compound; space group; case; theory; remark; result
the aqueous cleavage of the Si-O bond of Si(OH)3-OSi(OH)3 (a cluster model of SiO2) by HCl; -; 3 further explicit waters, etchant at 1 mol/L, its parts already together, associative path; LC-ωPBE-D3(BJ)/SMD//B3LYP-D4; this method missed its lab check; "G_rel of the reactant complex (RC) at 25 °C, with the infinitely separated reactants set to zero -1.0 kJ/mol; free energy of activation from the separated reactants to the first transition state at 25 °C (Si–Cl bond formation with 2 hydrogen transfers) 69.1 kJ/mol; ΔG of the adduct intermediate with respect to the separate reactants at 25 °C 69.2 kJ/mol; free energy of the second transition state (Si–O bond breaking) relative to the isolated reactants at 25 °C 81.6 kJ/mol; free energy of the product complex with respect to the isolated reactants at 25 °C 51.4 kJ/mol"
clean TiN (100) facet; -; "RuO4 adsorbed on a full inhibitor layer of HCOOH (bound by HCOOH → CHO2* + ½ H2; 5.6 per nm²), less one molecule per cell,, A = 1.78 nm², P = 10 Pa"; transition-state theory on r2SCAN+rVV10; "not checked against measurements; with estimated vibrations"; base-10 logarithm of the equilibrium fractional coverage of the intact adsorbate at 250 °C, without reactions 0.0
gaseous SnF3I; -; name: trifluoroiodotin; ωB97X-D3(BJ); -; "Hirshfeld charge q(Sn) 0.76 e; Hirshfeld atomic charge of each F -0.27 e; Hirshfeld charge q(I) 0.04 e"
β-Si₃N₄; P6₃/m; Pt substitutional on Si (Pt(Si)), μ_tot(q = -1) = 1 μB, μ_tot(q = -2) = 0 μB; r2SCAN meta-GGA; "the spin is unsure; such values missed their lab check"; "Franck–Condon relaxation energy in charge state -1 after a vertical transition from charge state -2 0.96 eV; Huang–Rhys factor in charge state -1, starting from the geometry of charge state -2 34; effective phonon frequency ħΩ for charge state -1 in the -1/-2 configuration coordinate diagram 23 meV; Franck–Condon relaxation energy in charge state -2 after a vertical transition from charge state -1 0.81 eV; Huang–Rhys factor in charge state -2, starting from the geometry of charge state -1 30; effective phonon frequency ħΩ for charge state -2 in the -1/-2 configuration coordinate diagram 21 meV"
c-Si; -; F–vacancy complex (Fᵢ–V(Si)), charge +1, Cs symmetry, local vibrational mode: the only one, mainly a stretch of Si-F; r2SCAN meta-GGA; the structure may be metastable in r2SCAN; "mode kinetic energy fraction on the defect F 0.55; mode KE fraction on one Si (1.65 Å from defect F) 0.45; angle of the mode eigenvector to a ⟨111⟩ axis at the defect's fluorine atom 8 °"
vapor-phase elimination of atomic Br from MoOBr₃ to give MoOBr₂; -; -; B2GP-PLYP-D3(BJ)//ωB97X-D3(BJ); not checked against measurements; bond dissociation energy (BDE) at 0 K 2.97 eV
exchange reaction MoF₆(g) + SiH₂Cl₂(g) → MoClF₅(g) + SiH₂ClF(g); -; -; ωB97X-D3(BJ); -; "S(products) − S(reactants) at 298 K and 1 bar 19.0 J/(mol K); zero-point energy correction to the reaction enthalpy 0.2 kJ/mol"
reaction Sc(N(CH3)2)3(g) + 3 Al(CH3)3(g) + 3 H2(g) → Al3Sc(s) + 3 HCN(g) + 12 CH4(g); -; -; optB88-vdW//rev-vdW-DF2; this method missed its lab check, putting depositions too far uphill; "ΔE_rxn (electronic) -2.66 eV; Gibbs reaction energy at 200 °C, all gases at 1 bar each -6.86 eV; Gibbs reaction energy at 300 °C, all gases at 1 bar each -7.75 eV; Gibbs reaction energy at 400 °C, all gases at 1 bar each -8.60 eV"
amorphous In-Ga-Zn-O (In:Ga:Zn = 10:1:1); -; In atom (bonded to 6 O at 2.12 to 2.42 Å), sample 4, generated by quenching, no defect introduced; HSE06 on r2SCAN geometries; "such values missed their lab check, which had only other elements; a learned potential made the glass"; C_Q(¹¹⁵In) 179 MHz
unsupported r-HfO₂(111) film (R3, 4 cation layers); -; indexed using lattice constants 5.1 × 5.1 × 5.1 Å, uncoated, each face named for its polarity prior to relaxation; r2SCAN+rVV10; "not checked against measurements; the film left that phase as it relaxed, and what it became depends on the search"; "cation-plane spacing d(1–2), numbered inwards from the face at the positive end of the polarisation 2.971 Å; cation-plane spacing d(2–3), numbered inwards from the face at the positive end of the polarisation 2.982 Å; cation-plane spacing d(3–4), numbered inwards from the face at the positive end of the polarisation 2.970 Å"
the gas-phase ion-pair formation e⁻ + C2HF5 → C2F5⁺ + H⁻ + e⁻; -; parent molecule: pentafluoroethane; ωB97M-V//ωB97X-D3(BJ); not checked against measurements; minimum energy thermochemically required for the reaction at 0 K 12.75 eV
amorphous WO3 with 4.1 OH per nm² (a model of tungsten's native oxide); -; "bis(ethylcyclopentadienyl)ruthenium adsorbed on a full inhibitor layer of bis(dimethylamino)dimethylsilane (bound by SiMe2(NMe2)2 + 2 H* → SiC4H13N* + C2H7N; 2.0 per nm²), 1.46 nm² cell"; HSE06-D3(BJ)//r2SCAN+rVV10; "not checked against measurements; one patch of a glass that a learned potential made"; E_ads of the molecule (negative = bound) -0.88 eV
CoSi; P2₁3; unsupported 1.27-nm-thick nanosheet with (111) faces, made, asymmetric slab of 20 atomic layers, Co-terminated top surface cut 0.71 Å above the next Si layer, T = 300 K, transport along [12̄1]; PBEsol on rescaled r2SCAN geometries; "not checked against measurements; functionals differ widely on its moments"; "conductance per unit width in the ballistic limit 3.36 G₀/nm; G_ballistic/A 0.206 ×10¹⁵ S/m²; ballistic G/A as a fraction of the bulk value 2.68; conductivity ratio σ/σ_bulk assuming equal, constant relaxation times 1.63; percentage of ballistic conductance carried by majority-spin electrons 38 %"
gas-phase dissociation BCl3(NMe3)⁺ (in loosely held pieces) → BCl2(NMe3)⁺ + Cl; -; -; ωB97M-V//ωB97X-D3(BJ); not checked against measurements; D(0 K) 1.29 eV
reaction SiF(OSiH₃)₃ + H₂O → SiH₃(OH) + SiF(OH)(OSiH₃)₂ in aqueous solution; -; 1 molar in pure water, molecules treated as undissociated, explicit solvent omitted; r2SCAN-D4/SMD//B3LYP-D4; checked against only a few measurements; Gibbs free energy of reaction at 25 °C 4.6 kJ/mol
the reaction Ir(acac)(CO)2* → Ir(CO)2* + acac* on Al/Ir-terminated IrAl(110); -; acac: acetylacetonate; harmonic transition-state theory on r2SCAN+rVV10//rev-vdW-DF2; "the same calculation in rev-vdW-DF2 missed its lab check on barriers; DFT didn't follow the whole path"; "base-10 logarithm of the forward reaction rate constant in s⁻¹ at 200 °C 0.6; base-10 logarithm of the forward reaction rate constant in s⁻¹ at 300 °C 2.5; base-10 logarithm of the forward reaction rate constant in s⁻¹ at 400 °C 3.8; log₁₀(k_−1/s⁻¹), reverse step, per site with θ = 1 for each reacting adsorbate, T = 300 °C -2.1; log10 of the reactive sticking coefficient at 300 °C 0.0"
cobalt (0001) surface with adsorbed Al(CH₃); -; lateral cell area: 0.85 nm²; rev-vdW-DF2; "not checked against measurements; the surface itself rearranges; at best metastable in rev-vdW-DF2; a forced packing, past saturation"; average formation energy per adsorbate at a coverage of 12.9 nm⁻², relative to bulk Al and gas-phase CH₄ and H₂ 0.41 eV
rutile TiO2 with 1 Pb for Ti and 2 interstitial H in 8 formula units; -; lowest arrangement found, stress-free, space group Cm, the ideal rutile cell's axes a ≤ b; DFT-LDA; the same calculation in PBEsol on the r2SCAN+rVV10 structure missed its lab check; "aa component of the electronic dielectric tensor 6.56; ε∞ (E ∥ b) 7.08; high-frequency dielectric constant along c 7.35"
hydroxylated α-Al₂O₃(0001) surface with 15.3 bridging OH groups per nm²; -; ordered monolayer of the aminosilane C10H17NSi (O-H* + R-SiMe2(NMe2) → O-SiMe2R* + HNMe2, R = phenyl), packing density 2.56 molecules/nm², 2 per supercell; rev-vdW-DF2; not checked against measurements; "per-molecule reaction energy ΔEr (from the uncoated surface and gaseous reactant, ΔEr < 0 favorable) -0.36 eV; reaction energy per unit area relative to the uncoated surface and gas-phase molecules (negative = favorable) -0.9 eV/nm²"
B-Nb2O5; C2/c; Y on Nb's site; HSE06 hybrid DFT; -; "closest yttrium–oxygen distance, charge state 0 2.15 Å; off-centre displacement of the Y atom at charge 0 0.06 Å; closest yttrium–oxygen distance, charge state -2 2.11 Å; off-centre displacement of the Y atom at charge -2 0.08 Å"
diamond(111), with one H on each top C atom; -; "surface C atom (bonded to H and 3 C; level with the surface's top heavy atom; one of 16 alike)"; HSE06 ΔSCF on r2SCAN+rVV10 geometries; -; "binding energy Eb of the carbon 1s level with respect to the vacuum level on a scale anchored to one measured peak 288.35 eV; C 1s BE shift from the substrate signal 0.13 eV"
wurtzite BeO; -; vacancy on the O sublattice, q = +2, defect density 1×10²⁰ cm⁻³, without phonon-carrier scattering, orientational average; PBEsol (partly with r2SCAN force constants) + T-matrix and Boltzmann transport; "the same calculation in r2SCAN missed its lab check on dopants that give free carriers; the defect's scattering is probably a little low; a lower structure may have been missed; this charge state may not be the stable one"; "lattice contribution to the thermal conductivity at 200 K 250 W/(m·K); lattice contribution to the thermal conductivity at 400 K 132 W/(m·K); lattice contribution to the thermal conductivity at 600 K 94.2 W/(m·K)"
monoclinic HfO₂, space group P21/c, with Y on 6.25% and Ta on 6.25% of cation sites; -; lattice-matched to the polar phase's (001) plane under 0% biaxial strain, own minimum-energy orientation, cation disorder from a single Hf₂₈Y₂Ta₂O₆₄ SQS; GGA-PBEsol; not checked against measurements; "smallest pseudocubic lattice constant 5.029 Å; intermediate edge length of the pseudocubic cell 5.235 Å; largest pseudocubic lattice parameter 5.268 Å"
Σ19 (532)[-111] symmetric tilt grain boundary in diamond-cubic Ge; -; -; r2SCAN meta-GGA; "from thin grains and few k-points, so it can be tenths of an eV off; a lower structure may exist; may depend on the cell's size"; "highest filled level measured from the bulk valence band maximum -0.20 eV; lowest unoccupied level relative to the bulk CBM -0.13 eV"